DFT results

| Formula | Symmetry | System | Theory | Remark | Result |
|---|---|---|---|---|---|
| rutile MgF₂ | P4₂/mnm, #136 | interstitial tungsten atom (Wᵢ) | DD-RSH-CAM | a lower state may be missing; this method missed its lab check on levels | emission width at 300 K (electron capture at charge +4) 0.95 eV |
| ordered Ga₀.₂₅Al₀.₇₅P | P4̄3m, #215 | manganese dopant on an aluminum site (MnAl), ordered alloy | HSE06 hybrid DFT | this method missed its lab check on levels | emission width at 300 K (electron capture at charge 0) 0.28 eV |
| 4H-SiC | P6₃mc, #186 | vanadium dopant on a carbon site, substitutional site 2a, coordination number 4 with Si ligands, mean bond length at the site 1.89 Å | DD-RSH-CAM | this method missed its lab check on levels | emission width at 300 K (electron capture at charge +2) 0.41 eV |
| Zn4SeS3 | P-43m | Rh on Zn's site, an ordered alloy | DD-RSH-CAM | - | emission width at 300 K (hole capture at charge -1) 0.37 eV |
| ordered Ga₀.₇₅Al₀.₂₅P | P4̄3m, #215 | iron dopant on a gallium site (FeGa), ordered alloy | DD-RSH-CAM | this method missed its lab check on levels | emission width at 300 K (electron capture at charge 0) 0.21 eV |
| ordered AlSb₀.₁₂₅As₀.₈₇₅ | F4̄3m, #216 | tin dopant on an antimony site (SnSb), ordered alloy | DD-RSH-CAM | a lower state may be missing; this method missed its lab check on levels | emission width at 300 K (electron capture at charge 0) 0.32 eV |
| ordered Mg₀.₇₅Cd₀.₂₅Te | P4̄3m, #215 | arsenic dopant on a tellurium site (AsTe), ordered alloy | DD-RSH-CAM | a charge may not be stable; this method missed its lab check on levels | emission width at 300 K (electron capture at charge 0) 0.37 eV |
| ordered inverse spinel Zn₂SnO₄ | P4₁22, #91 | palladium dopant on a tin site (PdSn) | DD-RSH-CAM | - | emission width at 300 K (electron capture at charge +1) 0.66 eV |
| ordered Mg₀.₁₂₅Zn₀.₈₇₅Se | F4̄3m, #216 | interstitial molybdenum atom (Moᵢ), ordered alloy | HSE06 hybrid DFT | a lower state may be missing; this method missed its lab check on levels | emission width at 300 K (hole capture at charge +1) 0.29 eV |
| rhombohedral perovskite LaAlO₃ | - | interstitial silver atom (Agᵢ) | DD-RSH-CAM | a lower state may be missing; this method missed its lab check on levels | emission width at 300 K (electron capture at charge +2) 0.78 eV |
| zinc-blende CdS | F-43m | interstitial Ni | DD-RSH-CAM | a lower state may be missing; this method missed its lab check on levels | emission width at 300 K (hole capture at charge +1) 0.42 eV |
| Ge4SeS3 | P-1 | interstitial Ta, an ordered alloy | DD-RSH-CAM | a lower state may be missing; this method missed its lab check on levels | emission width at 300 K (hole capture at charge +2) 0.28 eV |
| rhombohedral BaTiO3 | R3m | Ru on Ti's site | HSE06 hybrid DFT | - | emission width at 300 K (electron capture at charge +1) 0.64 eV |
| ordered Mg₀.₂₅Zn₀.₇₅Se | P4̄3m, #215 | vanadium dopant on a magnesium site, ordered alloy | HSE06 hybrid DFT | this method missed its lab check on levels | emission width at 300 K (hole capture at charge 0) 0.35 eV |
| diamond cubic Si | Fd3̄m, #227 | niobium at a substitutional site (NbSi) | HSE06 hybrid DFT | - | emission width at 300 K (hole capture at charge -1) 0.19 eV |
| MgAl₂O₄ spinel | Fd3̄m, #227 | vanadium dopant on an aluminum site | HSE06 hybrid DFT | this method missed its lab check on levels | emission width at 300 K (electron capture at charge +1) 0.81 eV |
| ScAl7N8 | Cm | B on Sc's site, an ordered alloy | HSE06 hybrid DFT | - | emission width at 300 K (electron capture at charge +1) 0.75 eV |
| HfZrO4 | Cmmm | Ag on Hf's site | HSE06 hybrid DFT | - | emission width at 300 K (electron capture at charge -2) 0.70 eV |
| corundum-type Ga₂O₃ | - | rhodium dopant on a gallium site (RhGa) | DD-RSH-CAM | - | emission width at 300 K (electron capture at charge +1) 0.66 eV |
| ordered Ga₀.₁₂₅Al₀.₈₇₅N | Cm, #8 | erbium dopant on an aluminum site (ErAl), atomically ordered alloy, substitution at the 2a Wyckoff site, 4 neighbouring N atoms, average site–N distance 1.90 Å | DD-RSH-CAM | - | emission width at 300 K (electron capture at charge +1) 0.58 eV |
| hafnon (HfSiO₄) | - | tungsten dopant on a hafnium site (WHf) | DD-RSH-CAM | - | emission width at 300 K (hole capture at charge 0) 0.81 eV |
| InAlP2 | P-4m2 | interstitial Ru | DD-RSH-CAM | a lower state may be missing; this method missed its lab check on levels | emission width at 300 K (electron capture at charge +1) 0.31 eV |
| BN | F-43m | Nb on B's site | HSE06 hybrid DFT | - | emission width at 300 K (hole capture at charge 0) 0.58 eV |
| ordered In₀.₂₅Al₀.₇₅P | P4̄3m, #215 | strontium dopant on an indium site (SrIn), ordered alloy | DD-RSH-CAM | this method missed its lab check on levels | emission width at 300 K (electron capture at charge 0) 0.29 eV |